Compound, Symmetry, System, Theory, Remark, Result
V7Rh, "I4/mmm, #139", -, LDA, -, average DOS within approximately ±0.2 eV of the Fermi level 0.878 states/eV per atom
Y2PdMn3Sn4, "P-4m2, #115", -, PBEsol, -, average DOS within approximately ±0.2 eV of the Fermi level 0.921 states/eV per atom; electron spin polarization in an energy window around EF -50.18 %; Hill shear modulus 16.77 GPa; Hill Young's modulus EH 46.98 GPa; elastic constant C11 100.6 GPa; elastic constant C12 57.66 GPa
Ag3Sn, "P6_3/mmc, #194", biaxially strained by -0.8% in the (10-10) plane, PBEsol, doubtful, average DOS within approximately ±0.2 eV of the Fermi level 0.267 states/eV per atom
ZrSc3N4, Pm-3m, -, LDA, -, average DOS within approximately ±0.2 eV of the Fermi level 0.146 states/eV per atom
BiGaTe3, R3m, -, PBEsol, -, average DOS within approximately ±0.2 eV of the Fermi level 0.640 states/eV per atom
ZrSn2, "P6_422, #181", -, LDA, -, average DOS within approximately ±0.2 eV of the Fermi level 0.442 states/eV per atom
BaMnNiP2, I-4m2, +3% shear strain between [001] and [100], PBEsol, -, average DOS within approximately ±0.2 eV of the Fermi level 0.522 states/eV per atom; elastic strain energy 2.774 meV atom⁻¹; tangential stress 1.688 GPa
Fe6Ga2N, P4/mmm, +0.8% biaxial strain in the (001) plane, PBEsol, -, "average DOS within approximately ±0.2 eV of the Fermi level 0.785 states/eV per atom; electron spin polarization in an energy window around EF -37.67 %; maximum local spin moment 2.231 μB; elastic strain energy 1.136 meV atom⁻¹; average in-plane normal stress (+ tensile, − compressive) 1.861 GPa"
Hg4SrAs2, "R-3m, #166", uniaxial [11-20] strain of -0.8%, PBEsol, -, "average DOS within approximately ±0.2 eV of the Fermi level 0.300 states/eV per atom; σ (uniaxial, tension positive) -0.215 GPa"
Sc2TiAs3, P-3m1, -, TM, -, average DOS within approximately ±0.2 eV of the Fermi level 0.411 states/eV per atom
LaZn2GeC, "Cmcm, #63", "+1.6% (001) biaxial strain, out-of-plane dimension fixed", r2SCAN, -, "average DOS within approximately ±0.2 eV of the Fermi level 0.411 states/eV per atom; elastic strain energy 5.794 meV atom⁻¹; average in-plane normal stress (+ tensile, − compressive) 3.148 GPa"
TaWCo3Cu, "R3m, #160", -, LDA, -, average DOS within approximately ±0.2 eV of the Fermi level 1.330 states/eV per atom; maximum local spin moment 0.000 μB
Ti5MoCo4, "P4/mmm, #123", -, SOGGA, -, average DOS within approximately ±0.2 eV of the Fermi level 1.014 states/eV per atom
Rh3NiAl6, "Amm2, #38", -, r2SCAN, -, average DOS within approximately ±0.2 eV of the Fermi level 0.436 states/eV per atom
Au3Cu7, "C2/m, #12", "+2.4% strain along the [100] axis, no transverse cell relaxation", PBEsol, -, "average DOS within approximately ±0.2 eV of the Fermi level 0.293 states/eV per atom; elastic strain energy 5.417 meV atom⁻¹; σ (uniaxial, tension positive) 5.229 GPa"
Zr5W2, "R-3m, #166", -, HISS, "doubtful: the cells may differ in a second way, such as a distortion that only some of them made, so their differences needn't come from the stated change", average DOS within approximately ±0.2 eV of the Fermi level 0.771 states/eV per atom
Pb4HgTe5, I4/mmm, "+2% biaxial strain in the (001) plane, other dimensions held", PBEsol, "doubtful: the average over energy may be far from the value at the Fermi level itself, and can even change the other way", average DOS within approximately ±0.2 eV of the Fermi level 0.199 states/eV per atom
V2Pt3, "Immm, #71", biaxially strained by -3% in the (100) plane, r2SCAN, -, "average DOS within approximately ±0.2 eV of the Fermi level 0.814 states/eV per atom; elastic strain energy 47.14 meV atom⁻¹; average in-plane normal stress (+ tensile, − compressive) -17.72 GPa"
Ni3AgCu2Au2, "R3m, #160", -, EV93, -, average DOS within approximately ±0.2 eV of the Fermi level 0.822 states/eV per atom
NiIr2Se4, "C2/m, #12", uniaxial [001] strain of -1.6%, r2SCAN+rVV10, -, average DOS within approximately ±0.2 eV of the Fermi level 0.690 states/eV per atom
Mg2NbO3, P-3m1, -, rSCAN, -, average DOS within approximately ±0.2 eV of the Fermi level 0.159 states/eV per atom
ThCuPO, "P4/nmm, #129", -, LAK, -, average DOS within approximately ±0.2 eV of the Fermi level 0.031 states/eV per atom
TiNi4Al5, "P4/mmm, #123", -, HSE06, -, average DOS within approximately ±0.2 eV of the Fermi level 0.284 states/eV per atom
Hf5Sb, "Cmmm, #65", under 0.5 GPa, PBEsol, -, average DOS within approximately ±0.2 eV of the Fermi level 0.975 states/eV per atom
Ba3Ge4, Immm, at 4.5 GPa, r2SCAN, -, average DOS within approximately ±0.2 eV of the Fermi level 0.426 states/eV per atom
La2AgSi, "Fm-3m, #225", -, optB86b-vdW, -, average DOS within approximately ±0.2 eV of the Fermi level 0.961 states/eV per atom; average Fermi velocity 2.509 10⁵ m/s; Voigt-Reuss-Hill Poisson ratio ν_VRH 0.344; isotropic aggregate VP 3.744 km/s; polycrystalline transverse sound velocity 1.827 km/s; elastic Debye temperature θD 206.3 K
Lu2CuO4, I4/mmm, -, PBEsol, -, average DOS within approximately ±0.2 eV of the Fermi level 0.095 states/eV per atom
La2Cu2AlInGa4, "Pmm2, #25", -, PBEsol, -, average DOS within approximately ±0.2 eV of the Fermi level 0.278 states/eV per atom
Ta3ZnN, "Cmcm, #63", -, SOGGA11, -, average DOS within approximately ±0.2 eV of the Fermi level 0.377 states/eV per atom
Ta5W4Mo, "P4/mmm, #123", "+3% strain along the [110] axis, no transverse cell relaxation", WC, -, average DOS within approximately ±0.2 eV of the Fermi level 0.710 states/eV per atom
ScTiPd6, "P4/mmm, #123", biaxially strained by +1% in the (001) plane, vdW-DF2, doubtful, average DOS within approximately ±0.2 eV of the Fermi level 0.405 states/eV per atom
YNi2Ga, "P6_3/mmc, #194", -, PBEsol, -, average DOS within approximately ±0.2 eV of the Fermi level 0.563 states/eV per atom